DFT results

compound; case; functional; remark; C_Q (e²qQ/h) of ⁶⁷Zn [MHz]
non-crystalline InGaZnO4; "Zn atom (bonded to 4 O; 3.89 Å from the defect) at an O vacancy holding two H (charge 0; as two H on metals; the missing O was bonded to 2 Ga and 1 Zn; nearest metals Ga at 1.7 Å, Ga at 1.9 Å, Zn at 2.0 Å, Zn at 3.8 Å and In at 3.9 Å)"; LAK on r²SCAN geometries; "such values missed their lab check; a learned potential made the glass"; 17.0